Calculated properties

Calculations on stannic oxide (I-42d) with AFQMC on cohesion (with the RPA's size correction) yield an E_coh (AFQMC) of 4.471 eV atom⁻¹ and a correlation fraction of the cohesive energy (E_coh^corr/E_coh) of 47 %. In the lab, SnO2 (rutile, P42/mnm) shows a cohesive energy of 330 kcal/mol.
With AFQMC on cohesion (with the RPA's size correction), we obtain for cesium hexachloroplumbate(IV) (Fm-3m) an E_coh (AFQMC) of 3.07 eV atom⁻¹ and a correlation fraction of the cohesive energy (E_coh^corr/E_coh) of 37.5 %.